DFT results

Ti2Al (P-62m), (10-10) slab, 13.0 Å film
functional: HSE06 hybrid DFT
DOS near EF (about ±0.2 eV): 0.346 states/eV per atom

Ba5Zn4Ga (P4/mmm), (1 1 0) slab, 5.6 Å film
functional: DFT (PBEsol)
remark: doubtful
DOS near EF (about ±0.2 eV): 1.064 states/eV per atom

La2ZnSi (P2_1/m), (0 1 0) slab, 8.2 Å film
functional: DFT (PBEsol)
DOS near EF (about ±0.2 eV): 1.025 states/eV per atom

CuInSn (P4_2/mmc), (1 0 1) slab, 3.6 Å film
functional: r2SCAN+SOC
DOS near EF (about ±0.2 eV): 0.464 states/eV per atom

PtAu (Cmmm), (1 0 0) slab, 5.6 Å film
functional: HSEsol
remark: doubtful
DOS near EF (about ±0.2 eV): 0.315 states/eV per atom

MnHfSb2 (P-3m1), (10-10) slab, 3.4 Å film
functional: HSE12
DOS near EF (about ±0.2 eV): 0.192 states/eV per atom
spin polarization near the Fermi level: 63.68 %
maximum atom-resolved spin moment: 4.376 μ_B

Ca3Mg2Zn2, (100) film, about 11 Å thick (on the ordered crystal's own axes), with Al for the outermost Mg
functional: DFT (PBEsol)
DOS near EF (about ±0.2 eV): 0.786 states/eV per atom

AuAl (P4/nmm), (0 0 1) slab, 21.0 Å film
functional: WC
DOS near EF (about ±0.2 eV): 0.256 states/eV per atom

Ag4Al (I4/m)
functional: TASK
DOS near EF (about ±0.2 eV): 0.254 states/eV per atom

Ba3CaMg (Cmcm), (0 0 1) slab, 6.2 Å film
functional: DFT (PBEsol)
DOS near EF (about ±0.2 eV): 1.325 states/eV per atom

PtNi2Ga (I-4m2), (100) surface, 3.7 Å film
functional: DFT (PBEsol)
DOS near EF (about ±0.2 eV): 1.259 states/eV per atom

Ca2Mg4Zn, slab cut parallel to the (0001) plane, about 15 Å thick (on the ordered crystal's own axes)
functional: MS0
DOS near EF (about ±0.2 eV): 0.665 states/eV per atom